r2SCAN+rVV10 shifted to the HSE06 gap predicts that Cs2PdI6 (I4/mmm) has a refractive index at long wavelengths of 2.89, an electronic permittivity of 8.38, a birefringence at long wavelengths of 1.179, a birefringence at 589 nm of 1.352, an onset of direct absorption at 1 per μm of 1.35 eV and a calculated onset above band gap of 0.38 eV. r2SCAN+rVV10 shifted to the HSE06 gap gives SrCuScTeSe₂ (Cmcm, No. 63) a refractive index at long wavelengths of 2.81, an electronic permittivity of 7.90, a refractive index at 589 nm of 3.35, a birefringence at long wavelengths of 0.257, a birefringence at 589 nm of 0.711 and an onset of direct absorption at 1 per μm of 2.08 eV. r2SCAN+rVV10 shifted to the HSE06 gap gives Tl3TiCl7 (Cm) a refractive index at long wavelengths of 2.15, an electronic permittivity of 4.62, a refractive index at 589 nm of 2.38, a birefringence at long wavelengths of 0.153, a birefringence at 589 nm of 0.351 and an onset of direct absorption at 1 per μm of 2.53 eV. r2SCAN shifted to the HSE06 gap gives Li₂PbZnO₄ (P2/m, No. 10) a refractive index at long wavelengths of 2.03, an electronic permittivity of 4.14, a refractive index at 589 nm of 2.10, a birefringence at long wavelengths of 0.108, a birefringence at 589 nm of 0.115 and an onset of direct absorption at 1 per μm of 3.39 eV. r2SCAN+rVV10 shifted to the HSE06 gap gives (BIBr₂)(BI₃) (Pm, No. 6) a refractive index at long wavelengths of 1.94, an electronic permittivity of 3.78, a refractive index at 589 nm of 2.01, a birefringence at long wavelengths of 0.336, a birefringence at 589 nm of 0.390 and a Abbe number of 18. r2SCAN shifted to the HSE06 gap+SOC predicts that demicheleite-(Cl) (BiSCl) (Pnma, No. 62) has a refractive index at long wavelengths of 2.77, an electronic permittivity of 7.65, a refractive index at 589 nm of 3.12, a birefringence at long wavelengths of 0.272, a birefringence at 589 nm of 0.414 and an onset of direct absorption at 1 per μm of 2.29 eV. r2SCAN shifted to the HSE06 gap predicts that YCdIO₆ (P3̄1c, No. 163) has a refractive index at long wavelengths of 1.91, an electronic permittivity of 3.66, a refractive index at 589 nm of 1.95, a birefringence at long wavelengths of 0.079, a birefringence at 589 nm of 0.079 and a Abbe number of 33. r2SCAN shifted to the HSE06 gap predicts that NaLi2CuF6 (R3) has a refractive index at long wavelengths of 1.53, an electronic permittivity of 2.35, a refractive index at 589 nm of 1.57, a birefringence at long wavelengths of 0.004, a birefringence at 589 nm of 0.004 and a Abbe number of 22. r2SCAN+rVV10 shifted to the HSE06 gap gives Sn2GeSe3 (P3m1) a refractive index at long wavelengths of 5.85, an electronic permittivity of 34.2, a refractive index at 589 nm of 5.47, a birefringence at long wavelengths of 0.019, a birefringence at 589 nm of 0.340 and an onset of direct absorption at 1 per μm of 0.34 eV. r2SCAN+rVV10 shifted to the HSE06 gap predicts that Ho₃NTe₃ (P2₁/c, No. 14) has a refractive index at long wavelengths of 2.89, an electronic permittivity of 8.35, a refractive index at 589 nm of 3.45, a birefringence at long wavelengths of 0.163, a birefringence at 589 nm of 0.523 and an onset of direct absorption at 1 per μm of 2.12 eV. r2SCAN shifted to the HSE06 gap gives CaP₂O₆ (Cc, No. 9) a refractive index at long wavelengths of 1.60, an electronic permittivity of 2.55, a refractive index at 589 nm of 1.61, a birefringence at long wavelengths of 0.005, a birefringence at 589 nm of 0.006 and a Abbe number of 81. In experiments on CaP2O6 (tetragonal), the refractive index is 1.588 (anisotropic crystal). r2SCAN shifted to the HSE06 gap gives Ba₂ZnSbO₆ (R3̄m, No. 166) a refractive index at long wavelengths of 2.62, an electronic permittivity of 6.84, a refractive index at 589 nm of 1.78, a birefringence at long wavelengths of 0.584, a birefringence at 589 nm of 0.458 and an onset of direct absorption at 1 per μm of 1.02 eV. r2SCAN shifted to the HSE06 gap predicts that Ba₆Pd₅O₁₅ (C2, No. 5) has a refractive index at long wavelengths of 2.30, an electronic permittivity of 5.30, a refractive index at 589 nm of 2.43, a birefringence at long wavelengths of 0.246, a birefringence at 589 nm of 0.302 and a Abbe number of 12. r2SCAN+rVV10 shifted to the HSE06 gap gives BaAcO₂Br (I4mm, No. 107) a refractive index at long wavelengths of 1.93, an electronic permittivity of 3.72, a refractive index at 589 nm of 1.97, a birefringence at long wavelengths of 0.045, a birefringence at 589 nm of 0.051 and a Abbe number of 33. r2SCAN+U shifted to the HSE06 gap predicts that MnSnO₄ (I4₁md, No. 109) has a refractive index at long wavelengths of 2.38, an electronic permittivity of 5.66, a refractive index at 589 nm of 2.54, a birefringence at long wavelengths of 0.099, a birefringence at 589 nm of 0.079 and an onset of direct absorption at 1 per μm of 3.03 eV. r2SCAN shifted to the HSE06 gap gives K₃DyHo₂O₆ (C2/m, No. 12) a refractive index at long wavelengths of 1.80, an electronic permittivity of 3.25, a refractive index at 589 nm of 1.83, a birefringence at long wavelengths of 0.071, a birefringence at 589 nm of 0.076 and a Abbe number of 43. r2SCAN shifted to the HSE06 gap gives CaPuO₄ (R3̄m, No. 166) a refractive index at long wavelengths of 2.51, an electronic permittivity of 6.32, a refractive index at 589 nm of 2.88, a birefringence at long wavelengths of 0.285, a birefringence at 589 nm of 0.659 and an onset of direct absorption at 1 per μm of 2.28 eV. r2SCAN+U shifted to the HSE06 gap predicts that Ba₂InWO₆ (I4/mmm, No. 139) has a refractive index at long wavelengths of 2.15, an electronic permittivity of 4.63, a refractive index at 589 nm of 2.22, a birefringence at long wavelengths of 0.045, a birefringence at 589 nm of 0.034 and an onset of direct absorption at 1 per μm of 2.92 eV. r2SCAN+rVV10 shifted to the HSE06 gap predicts that Li2CeNdSe4 (P2/m) has a refractive index at long wavelengths of 2.34, an electronic permittivity of 5.46, a refractive index at 589 nm of 2.45, a birefringence at long wavelengths of 0.090, a birefringence at 589 nm of 0.115 and an onset of direct absorption at 1 per μm of 2.59 eV. r2SCAN+U shifted to the HSE06 gap gives Mg2V3O8 (C2/m) a refractive index at long wavelengths of 2.18, an electronic permittivity of 4.77, a refractive index at 589 nm of 2.30, a birefringence at long wavelengths of 0.353, a birefringence at 589 nm of 0.446 and an onset of direct absorption at 1 per μm of 2.67 eV. r2SCAN+U shifted to the HSE06 gap gives K₃ThU₂O₉ (P3m1, No. 156) a refractive index at long wavelengths of 1.96, an electronic permittivity of 3.84, a refractive index at 589 nm of 2.01, a birefringence at long wavelengths of 0.002, a birefringence at 589 nm of 0.002 and a Abbe number of 27. r2SCAN+rVV10 shifted to the HSE06 gap predicts that RbNaWS₄ (P2₁/m, No. 11) has a refractive index at long wavelengths of 2.24, an electronic permittivity of 5.00, a refractive index at 589 nm of 2.43, a birefringence at long wavelengths of 0.027, a birefringence at 589 nm of 0.062 and an onset of direct absorption at 1 per μm of 2.89 eV. r2SCAN shifted to the HSE06 gap predicts that PbCu₃TeO₇ (Pnma, No. 62) has a refractive index at long wavelengths of 2.21, an electronic permittivity of 4.88, a refractive index at 589 nm of 2.32, a birefringence at long wavelengths of 0.073, a birefringence at 589 nm of 0.094 and a Abbe number of 12. r2SCAN shifted to the HSE06 gap predicts that BeInAlSe₄ (I4̄, No. 82) has a refractive index at long wavelengths of 2.46, an electronic permittivity of 6.07, a refractive index at 589 nm of 2.63, a birefringence at long wavelengths of 0.050, a birefringence at 589 nm of 0.063 and an onset of direct absorption at 1 per μm of 2.65 eV. r2SCAN+rVV10 shifted to the HSE06 gap predicts that Cs₂CuVSe₄ (Fddd, No. 70) has a refractive index at long wavelengths of 2.33, an electronic permittivity of 5.44, a refractive index at 589 nm of 2.68, a birefringence at long wavelengths of 0.258, a birefringence at 589 nm of 0.418 and an onset of direct absorption at 1 per μm of 2.35 eV. r2SCAN shifted to the HSE06 gap predicts that Ag₃AsO₄ (C2/c, No. 15) has a refractive index at long wavelengths of 2.15, an electronic permittivity of 4.62, a refractive index at 589 nm of 2.34, a birefringence at long wavelengths of 0.058, a birefringence at 589 nm of 0.118 and an onset of direct absorption at 1 per μm of 2.02 eV. r2SCAN shifted to the HSE06 gap gives PbUO4 (C2/c) a refractive index at long wavelengths of 2.20, an electronic permittivity of 4.85, a refractive index at 589 nm of 2.28, a birefringence at long wavelengths of 0.156, a birefringence at 589 nm of 0.163 and a Abbe number of 22. r2SCAN shifted to the HSE06 gap predicts that Cu5PS4Cl2 (Amm2) has a refractive index at long wavelengths of 2.64, an electronic permittivity of 6.94, a refractive index at 589 nm of 2.86, a birefringence at long wavelengths of 0.084, a birefringence at 589 nm of 0.166 and an onset of direct absorption at 1 per μm of 2.71 eV. r2SCAN+rVV10 shifted to the HSE06 gap gives C₃H₃F₃LiNO₃S (P2₁/c, No. 14) a refractive index at long wavelengths of 1.50, an electronic permittivity of 2.24, a refractive index at 589 nm of 1.51, a birefringence at long wavelengths of 0.121, a birefringence at 589 nm of 0.127 and a Abbe number of 73. r2SCAN+rVV10 shifted to the HSE06 gap gives C18H14BrN3O2 (P-1) a refractive index at long wavelengths of 1.95, an electronic permittivity of 3.82, a refractive index at 589 nm of 2.24, a birefringence at long wavelengths of 0.579, a birefringence at 589 nm of 1.132 and an onset of direct absorption at 1 per μm of 2.36 eV. r2SCAN+U shifted to the HSE06 gap gives Sr₂LaUO₆ (P2₁/c, No. 14) a refractive index at long wavelengths of 1.95, an electronic permittivity of 3.78, a refractive index at 589 nm of 1.98, a birefringence at long wavelengths of 0.023, a birefringence at 589 nm of 0.024 and a Abbe number of 38. r2SCAN+U shifted to the HSE06 gap predicts that PaV(PO₄)₂ (P3̄m1, No. 164) has a refractive index at long wavelengths of 1.87, an electronic permittivity of 3.49, a refractive index at 589 nm of 2.08, a birefringence at long wavelengths of 0.243, a birefringence at 589 nm of 0.694 and an onset of direct absorption at 1 per μm of 2.30 eV.